Calculated properties

crystal; symmetry; case; theory; remark; average electron effective mass [m_0]
theta-alumina; No. 12; +2% uniaxial strain along [001], other dimensions held; GGA-PBE; -; 0.37
BaPbSn2O6; No. 123; -; GGA-PBEsol; -; 0.23
SnSi7; No. 38; -; GGA-PBE; doubtful: the gap is so narrow that the bands may be inverted; 0.28
MgHfSi2O7; No. 5; -1.2% biaxial strain in the (010) plane; GGA-PBE; -; 0.68
ZrGeSi2O8; Cmm2; -; AM05; -; 0.43
GaAl4BN6; Cm; -; PBE+D3; -; 0.35
ZnGeO2; No. 99; -; GGA-PBE; -; 0.84
Sn4S2TeSe; No. 6; -; rVV10; -; 0.34